With DFT (PBEsol), we obtain for the (110) surface of Heusler MnNi2Sb [#225] (6.3 Å thick film) an electron work function of 4.6 eV.
With PBE+D3(BJ), we obtain for a free-standing 2D crystal of MgZnAsCl [#156] (layer number N = 1) (remark: doubtful) an electron work function of 3.1 eV.
With DFT (PBE), we obtain for the (10-10) surface of CoCuSn2 [#164] (3.4 Å thick film) an electron work function of 4.4 eV.
With revPBE, we obtain for a (11-20) film of SrLa (about 12 Å thick) an electron work function of 1.2 eV.
Calculations on the (110) surface of ZrTiSi4 [#22] (8.6 Å thick film) with DFT (PBE) yield an electron work function of 4.0 eV.
Calculations on the (0001) surface of C40 TaSi2 [P6422] (10.9 Å film) with vdW-DF2 yield an electron work function of 4.2 eV. Measurements on TaSi2 (P6222) find a work function of 4.71 eV (298 K).
With DFT (LDA), we obtain for the (11-20) surface of PbSnTe2 [R-3m] (6.7 Å film) an electron work function of 4.5 eV.
Calculations on a free-standing 2D crystal of GeBiSbTe4 [#160] (2-layer) with rev-vdW-DF2 (remark: doubtful) yield an electron work function of 4.5 eV.
With DFT (PBEsol), we obtain for a (001) slab of nickel monosilicide (NiSi) (thickness of about 8 Å, with substitution of the outermost Ni by Pd) an electron work function of 4.6 eV.
With DFT (PBEsol), we obtain for the (11-20) surface of TaWC [#156] (6.1 Å thick film) an electron work function of 4.1 eV.
Calculations on the (11-20) surface of Pb2SnSe3 [#164] (6.4 Å thick film) with DFT (r2SCAN) yield an electron work function of 4.1 eV.
With WC, we obtain for a free-standing 2D crystal of zirconium ditelluride (ZrTe2) [#164] (2-layer) an electron work function of 5.0 eV.
With vdW-DF2, we obtain for the (010) surface of ScAl2In3N6 [#12] (4.7 Å thick film) an electron work function of 5.0 eV.
Calculations on the (100) surface of MnCoGe2 [C2/m] (5.5 Å film) with DFT (PBEsol) yield an electron work function of 4.3 eV.
With PBE+D3(BJ), we obtain for a free-standing 2D crystal of TiSnS2Se2 [#8] (2-layer) (remark: doubtful) an electron work function of 5.9 eV.
With PBE+D3(BJ), we obtain for a free-standing 2D crystal of WMoS2Te2 [#6] (2-layer) (remark: doubtful) an electron work function of 4.1 eV.